At the r2SCAN+rVV10 level, one Re adatom on free-standing monolayer 1H-MoS$_{2}$ with one Mo replaced by Nb (at its deepest site) (remark: a lower state that displaces an atom of the sheet isn't counted) shows a M$_{tot}$ of 0.0 μB.

At the HSE06 level, an ordinary Si-Si bond with an additional hydrogen atom close to the interface between SiO$_{2}$ and fully relaxed Si$_{0.25}$Ge$_{0.75}$(001) (0.7 Å into the Si0.25Ge0.75 from interface 2) (remark: one site in one model) shows a net spin moment of the cell at charge 0 of 1 μB, a distance from the H atom to its nearest bonded neighbor, Si, in the 0 charge state of 1.499 Å, a q$_{IAO}$(H), charge state 0 of -0.15 e and a Hirshfeld spin population of the most spin-polarized atom, Si, charge state 0 of 0.51 μB.

At the RPBE-D3(0) on r2SCAN+rVV10 geometries level, one N atom on suspended single-layer 1H-MoS$_{2}$ with one upper-face S replaced by O (at its deepest site) (remark: bonds of the sheet break open) shows a net spin magnetisation of 1 μB.

According to HSE06, interstitial oxygen near the interface between amorphous HfO$_{2}$ and the underlying amorphous InGa$_{3}$Zn$_{2}$O$_{8}$ (1.0 Å into the amorphous InGa3Zn2O8 from interface 2, bonded to 1 Hf + 1 In + 2 O at charge +2, bonded to 2 Hf + 1 In at charge -2) (remark: one site in one model; the defect moves or rebonds away from this site) has a net spin moment of the cell at charge -1 of 1 μB, a distance from the O atom to its nearest bonded neighbor, Hf, in the -1 charge state of 2.043 Å, a q$_{IAO}$(O), charge state -1 of -0.91 e and a Hirshfeld spin population of the most spin-polarized atom, O, charge state -1 of 0.56 μB.

According to HSE06, Ga vacancy near the interface of coherently strained Al$_{0.5}$Ga$_{0.5}$N on GaN(0001) (3.5 Å into the Al0.5Ga0.5N from interface 2, the N face, (000-1), of GaN against Al0.5Ga0.5N, at a site bonded to 4 N) (remark: one site in one model; the defect moves or rebonds away from this site) has a net spin moment of the cell at charge +2 of 1 μB, a d(N–N), shortest across the vacancy in the +2 charge state of 1.42 Å and a Hirshfeld spin population of the most spin-polarized atom, N, charge state +2 of 0.58 μB.

At the HSE06 level, substitutional carbon (C_O) with additional fluorine near the a-HfO$_{2}$/a-InGaZnO$_{4}$ heterointerface (6.1 Å into the amorphous InGaZnO4 from interface 1) (remark: one site in one model) shows a net spin moment of the cell at charge +5 of 0.00 μB.

According to HSE06, interstitial H at the interfaces of SiO$_{2}$ on both polar surfaces of Al$_{0.25}$Ga$_{0.75}$N (2.4 Å into the amorphous SiO2 from interface 1, the metal face, (0001), of Al0.25Ga0.75N against SiO2, bonded to 1 O at charge +1, bonded to 1 Al + 1 Si at charge -1) (remark: one site in one model; the H stays a proton, with its electrons on the stack's own atoms) has a net spin moment of the cell at charge 0 of 1 μB, a distance from the H atom to its nearest bonded neighbor, O, in the 0 charge state of 0.965 Å, a q$_{IAO}$(H), charge state 0 of 0.41 e and a Hirshfeld spin population of the most spin-polarized atom, Ga, charge state 0 of 0.45 μB.

According to HSE06, substitutional Zn on an Hf site near the amorphous HfO$_{2}$/amorphous InGaZn$_{4}$O$_{7}$ interface (1.0 Å into the amorphous HfO2 from interface 2, at a site bonded to 7 O) (remark: one site in one model) has a net spin moment of the cell at charge +2 of 0.00 μB, a distance from the Zn atom to its nearest bonded neighbor, O, in the +2 charge state of 1.955 Å and a q$_{IAO}$(Zn), charge state +2 of 1.52 e.

According to HSE06, substitutional Al on an Ga site near the amorphous Al$_{2}$O$_{3}$/amorphous InGa$_{3}$Zn$_{2}$O$_{8}$ interface (1.1 Å into the amorphous InGa3Zn2O8 from interface 1, at a site bonded to 4 O) (remark: one site in one model) has a net spin moment of the cell at charge 0 of 0.00 μB, a distance from the Al atom to its nearest bonded neighbor, O, in the 0 charge state of 1.788 Å and a q$_{IAO}$(Al), charge state 0 of 1.30 e.

According to HSE06, the N_Si–H complex near the Si(001)/Si$_{4}$O$_{5}$N$_{2}$ interface (7.3 Å into the Si from interface 1) (remark: one site in one model) has a net spin moment of the cell at charge +2 of 0.00 μB.

According to HSE06, an O vacancy with added N near the interface of Al2O3 on As-terminated GaAs(001) (1.8 Å into the amorphous Al2O3 from interface 1, the upper As-terminated (001) face of GaAs against Al2O3) (remark: one site in one model) has a net spin moment of the cell at charge -1 of 0.00 μB, a distance from the N atom to its nearest bonded neighbor, Al, in the -1 charge state of 1.792 Å and a q$_{IAO}$(N), charge state -1 of -1.16 e.

According to HSE06, near-interface O vacancy in HfO$_{2}$/GaAs(110) (2.0 Å into the amorphous HfO2 from interface 1, the upper (110) face of GaAs against HfO2, at a site bonded to 3 Hf) (remark: one site in one model) has a net spin moment of the cell at charge +1 of 1 μB, a d(Hf–Hf), shortest across the vacancy in the +1 charge state of 3.55 Å and a Hirshfeld spin population of the most spin-polarized atom, Hf, charge state +1 of 0.29 μB.

At the HSE06 level, oxygen vacancy near the a-La$_{2}$O$_{3}$/a-HfO$_{2}$ interface (2.3 Å into the amorphous HfO2 from interface 1, at a site bonded to 3 Hf) (remark: one site in one model) shows a net spin moment of the cell at charge +1 of 1 μB, a d(Hf–Hf), shortest across the vacancy in the +1 charge state of 3.40 Å and a Hirshfeld spin population of the most spin-polarized atom, Hf, charge state +1 of 0.32 μB.

According to HSE06, an O vacancy near an interface of the ZrO$_{2}$/SiO$_{2}$/Si(001) stack (2.8 Å into the amorphous ZrO2 from interface 3, the second interface of SiO2 with ZrO2, at a site bonded to 4 Zr) (remark: one site in one model; the defect moves or rebonds away from this site) has a net spin moment of the cell at charge +2 of 0.00 μB and a d(Zr–Zr), shortest across the vacancy in the +2 charge state of 3.37 Å.

According to HSE06, interstitial H at the interfaces of SiO$_{2}$ on both polar surfaces of GaN (1.6 Å into the amorphous SiO2 from interface 1, the Ga face, (0001), of GaN against SiO2, bonded to 1 O at charge +1, bonded to 1 Ga at charge -1) (remark: one site in one model) has a net spin moment of the cell at charge -1 of 0.00 μB, a distance from the H atom to its nearest bonded neighbor, Ga, in the -1 charge state of 1.543 Å and a q$_{IAO}$(H), charge state -1 of -0.12 e.

According to HSE06, an O vacancy with added 2 Cl near the interface of SiO2 on Si(001) (model 2) (0.8 Å into the Si from interface 1) (remark: one site in one model) has a net spin moment of the cell at charge 0 of 0.00 μB.

According to HSE06, an O vacancy with 2 N in place of 2 O beside it near the interface of Al2O3 on Al0.25Ga0.75N(0001) (0.8 Å into the amorphous Al2O3 from interface 1, the Ga face, (0001), of Al0.25Ga0.75N against Al2O3) (remark: one site in one model) has a net spin moment of the cell at charge +3 of 1 μB and a Hirshfeld spin population of the most spin-polarized atom, N, charge state +3 of 0.40 μB.

According to rev-vdW-DF2 on r2SCAN+rVV10 geometries, one F atom on free-standing graphene with a divacancy whose 4 rim atoms each carry one H (where it lands) has a net spin magnetisation of 0.98 μB.

According to HSE06, V_O + H near the interface of m-HfO$_{2}$(001) on amorphous SiO$_{2}$ (6.2 Å into the amorphous SiO2 from interface 1) (remark: one site in one model) has a net spin moment of the cell at charge 0 of 1 μB, a distance from the H atom to its nearest bonded neighbor, Si, in the 0 charge state of 1.449 Å, a q$_{IAO}$(H), charge state 0 of -0.18 e and a Hirshfeld spin population of the most spin-polarized atom, Si, charge state 0 of 0.61 μB.

At the HSE06 level, interstitial zinc near the interface between amorphous Al$_{2}$O$_{3}$ and the underlying amorphous InGaZn$_{4}$O$_{7}$ (5.5 Å into the amorphous Al2O3 from interface 1, bonded to 4 O at charge +2) (remark: one site in one model; the defect moves or rebonds away from this site) shows a net spin moment of the cell at charge +2 of 0.00 μB, a distance from the Zn atom to its nearest bonded neighbor, O, in the +2 charge state of 1.893 Å and a q$_{IAO}$(Zn), charge state +2 of 1.56 e.

According to HSE06, substitutional Si on an Al site near the amorphous Al$_{2}$O$_{3}$/amorphous SiO$_{2}$ interface (0.1 Å into the amorphous Al2O3 from interface 2, at a site bonded to 4 O) (remark: one site in one model) has a net spin moment of the cell at charge 0 of 1 μB, a distance from the Si atom to its nearest bonded neighbor, O, in the 0 charge state of 1.594 Å, a q$_{IAO}$(Si), charge state 0 of 1.68 e and a Hirshfeld spin population of the most spin-polarized atom, Al, charge state 0 of 0.31 μB.

According to HSE06, an O-vacancy–2H complex near the interface of an orthorhombic Hf$_{0.5}$Zr$_{0.5}$O$_{2}$(100) layer on amorphous Al$_{2}$O$_{3}$ (0.0 Å into the amorphous Al2O3 from interface 1) (remark: one site in one model) has a net spin moment of the cell at charge -1 of 1 μB and a Hirshfeld spin population of the most spin-polarized atom, Zr, charge state -1 of 0.56 μB.

According to HSE06, a threefold-coordinated Si with two C and one O neighbours near the SiO$_{2}$/3C-SiC(001) interface (0.8 Å into the 3C-SiC from interface 1) (remark: one site in one model) has a net spin moment of the cell at charge 0 of 1 μB, a distance from the Si atom to its nearest bonded neighbor, O, in the 0 charge state of 1.621 Å, a q$_{IAO}$(Si), charge state 0 of 1.02 e and a Hirshfeld spin population of the most spin-polarized atom, Si, charge state 0 of 0.51 μB.

At the HSE06 level, an In dangling bond (backed by two P and one O) with Si in place of the In near the interface of HfO2 on In-terminated InP(001) (1.0 Å into the InP from interface 2, the lower cation-terminated (001) face of InP against HfO2) (remark: one site in one model) shows a net spin moment of the cell at charge +2 of 0.00 μB, a distance from the Si atom to its nearest bonded neighbor, O, in the +2 charge state of 1.628 Å and a q$_{IAO}$(Si), charge state +2 of 1.17 e.

At the HSE06 level, interstitial O near the interface of amorphous ZrO2 on amorphous SiO2 (0.4 Å into the amorphous ZrO2 from interface 1, bonded to 1 O + 1 Zr at charge +2, bonded to 1 Si + 1 Zr at charge -2) (remark: one site in one model) shows a net spin moment of the cell at charge -1 of 1 μB, a distance from the O atom to its nearest bonded neighbor, Si, in the -1 charge state of 1.583 Å, a q$_{IAO}$(O), charge state -1 of -0.87 e and a Hirshfeld spin population of the most spin-polarized atom, O, charge state -1 of 0.59 μB.

At the HSE06 level, a silicon monovacancy near the interface of Al$_{2}$O$_{3}$ with the (001) face of silicon (0.4 Å into the Si from interface 2, the lower (001) face of Si against Al2O3, at a site bonded to 2 O + 2 Si) (remark: one site in one model; the carrier is trapped on other atoms nearby; its rebonding leaves an atom further out short of a bond) shows a net spin moment of the cell at charge +1 of 1 μB, a shortest O-Si distance across the vacancy in charge state +1 of 1.76 Å and a Hirshfeld spin population of the most spin-polarized atom, Si, charge state +1 of 0.55 μB.

At the HSE06 level, an As vacancy near the Al$_{2}$O$_{3}$/In$_{0.5}$Ga$_{0.5}$As(001) interface with As termination (1.1 Å into the In0.5Ga0.5As from interface 1, the upper As-terminated (001) face of In0.5Ga0.5As against Al2O3, at a site bonded to 1 Al + 1 Ga + 1 In) (remark: one site in one model) shows a net spin moment of the cell at charge +1 of 0.00 μB and a shortest Ga-In distance across the vacancy in charge state +1 of 2.96 Å.

At the HSE06 level, an O vacancy with added H and OH near the interface of GeO2 on Ge(001) (0.4 Å into the amorphous GeO2 from interface 1) (remark: one site in one model) shows a net spin moment of the cell at charge +1 of 1 μB and a Hirshfeld spin population of the most spin-polarized atom, Ge, charge state +1 of 0.45 μB.

According to HSE06, interstitial H near the HfSiO$_{4}$/Si(001) interface (4.1 Å into the amorphous HfSiO4 from interface 2, the lower (001) face of Si against HfSiO4, bonded to 1 O at charge +1, bonded to 1 Hf + 1 Si at charge -1) (remark: one site in one model) has a net spin moment of the cell at charge +1 of 0.00 μB, a distance from the H atom to its nearest bonded neighbor, O, in the +1 charge state of 0.967 Å and a q$_{IAO}$(H), charge state +1 of 0.41 e.

According to HSE06+D3(BJ), the N-decorated V_O near the interface between amorphous Al$_{2}$O$_{3}$ and monolayer MoS$_{2}$ (1.5 Å into the amorphous Al2O3 from interface 1) (remark: one site in one model) has a net spin moment of the cell at charge 0 of 1 μB, a distance from the N atom to its nearest bonded neighbor, Al, in the 0 charge state of 1.867 Å, a q$_{IAO}$(N), charge state 0 of -0.77 e and a Hirshfeld spin population of the most spin-polarized atom, N, charge state 0 of 0.77 μB.

At the HSE06+D3(BJ) level, a tungsten vacancy near the interface of amorphous Al$_{2}$O$_{3}$ on monolayer WSe$_{2}$ (3.2 Å into the monolayer WSe2 from interface 2, at a site bonded to 6 Se) (remark: one site in one model; the carrier is trapped on other atoms nearby; a broken-symmetry spin state) shows a net spin moment of the cell at charge -3 of 1 μB, a d(Se–Se), shortest across the vacancy in the -3 charge state of 3.19 Å and a Hirshfeld spin population of the most spin-polarized atom, W, charge state -3 of 0.38 μB.

According to HSE06, tin substituting for tungsten next to one hydrogen adatom in free-standing monolayer 2H-WSe$_{2}$ (remark: the same atoms are lower as another defect; the spin is unsure; may be a broken-symmetry spin state; such sites, shapes and spins missed their lab check) has a M$_{tot}$ (spin only, q = +1) of 0.0 μB.